Computed values

Q: What does rVV10 give for a two-dimensional (2D) nanosheet of Li2ReBr6 in P-31m (1 layer) (remark: not the ground state)?
A: The formation energy is -1.06 eV per atom.

Q: What does PBEsol give for SrZnSn2 in P2_1/m?
A: The formation energy is -0.45 eV per atom.

Task: estimate the r2SCAN+rVV10 result for TaV2WTe8 in Imm2.
Answer: formation energy -0.32 eV per atom

Q: What does PBEsol+D3(BJ) give for Ba2GeAs2 in P2_1/c?
A: The formation energy is -0.93 eV per atom.

Task: estimate the MACE-MPA-0 (machine-learned potential) result for GeSi2N4 in P2_1/m.
Answer: formation energy -0.81 eV per atom

Q: What does PBEsol give for Sc3Ir2Cu in P4/mmm?
A: The formation energy is -0.77 eV per atom.

Task: estimate the PET-OMat-S (machine-learned potential) result for Ca2PtAs2 in C2/m.
Answer: formation energy -1.00 eV per atom

Task: estimate the PET-OMAD-S+D3(BJ) (machine-learned potential) result for Ba2Bi2LiAgS2Se4 in Amm2.
Answer: formation energy -1.13 eV per atom

Q: What does r2SCAN+D3(BJ) give for In2AlTeSe2 in Cm?
A: The formation energy is -0.60 eV per atom.

Task: estimate the OFR2 result for Ga2Al6As6BiSb in Cm (remark: doubtful: it includes the strain energy of another functional's geometry).
Answer: formation energy -0.34 eV per atom

Q: What does PBEsol give for ZrPtZn in P-62m?
A: The formation energy is -0.83 eV per atom.

Q: What does HSE06 give for ZnTiO3 in P-1?
A: The formation energy is -2.46 eV per atom.
In experiments on ZnTiO3 (R-3), the formation enthalpy is -309.1 kcal/mol (298 K).

Task: estimate the r²SCAN result for LaPdGaAl2 in Imm2.
Answer: formation energy -0.75 eV per atom

Task: estimate the r2SCAN+rVV10 result for Ag2CrBr6 in R-3.
Answer: formation energy -0.85 eV per atom

Q: What does HSE06 give for MgV5Ru6 in Immm (remark: doubtful: it includes the strain energy of another functional's geometry)?
A: The formation energy is -0.41 eV per atom.

Task: estimate the HSE06 result for Ga4Al2PSb5 in R3.
Answer: formation energy -0.26 eV per atom

Task: estimate the optPBE-vdW result for TaNiGa in P-6m2 (remark: doubtful: it includes the strain energy of another functional's geometry).
Answer: formation energy -0.26 eV per atom

Task: estimate the MACE-MPA-0 (machine-learned potential) result for a sheet of ZrSn3Se8 in P2/m (1 layer) (remark: doubtful: it includes the strain energy of another functional's geometry).
Answer: formation energy -0.56 eV per atom

Q: What does LDA give for Sc2PdCu2 in I4/mmm (remark: doubtful: it includes the strain energy of another functional's geometry)?
A: The formation energy is -0.51 eV per atom.

Q: What does WC give for Mg2SiGeO6 in C2/m (remark: doubtful: it includes the strain energy of another functional's geometry)?
A: The formation energy is -2.37 eV per atom.

Task: estimate the optPBE-vdW result for CsPdC2N2Br in I4/mmm.
Answer: formation energy -0.37 eV per atom

Q: What does r²SCAN give for Ba2CdSb2 in Ibam?
A: The formation energy is -1.08 eV per atom.

Task: estimate the HSE06 result for NiVO4 in C2/m (remark: doubtful: it includes the strain energy of another functional's geometry).
Answer: formation energy -1.76 eV per atom

Q: What does WC give for Ag10AlCd in C2/m (remark: doubtful: it includes the strain energy of another functional's geometry)?
A: The formation energy is -0.06 eV per atom.

Q: What does r2SCAN+SOC give for Zr3RhGa5 in P-62m (remark: doubtful: it includes the strain energy of another functional's geometry)?
A: The formation energy is -0.75 eV per atom.

Task: estimate the optPBE-vdW result for Ti2RuNiGe2 in Pmn2_1 (remark: doubtful: it includes the strain energy of another functional's geometry).
Answer: formation energy -0.57 eV per atom

Task: estimate the MS1 result for Mg2Hg8SeS7Te2 in C2 (remark: doubtful: it includes the strain energy of another functional's geometry).
Answer: formation energy -0.42 eV per atom

Task: estimate the SevenNet-l3i5 (machine-learned potential) result for Nb12Mo3W in I4/mmm.
Answer: formation energy -0.06 eV per atom

Q: What does r²SCAN give for Hf5Ru4Co in P4/mmm?
A: The formation energy is -0.74 eV per atom.

Task: estimate the SevenNet-0 (machine-learned potential) result for Pb4Cd3SeTe6 in C2/m.
Answer: formation energy -0.41 eV per atom

Task: estimate the LDA result for Hf2Ru in P4/mmm (remark: doubtful: it includes the strain energy of another functional's geometry).
Answer: formation energy -0.49 eV per atom

Task: estimate the LDA result for Ca4Ag2AuBi in R-3m (remark: doubtful: it includes the strain energy of another functional's geometry).
Answer: formation energy -0.59 eV per atom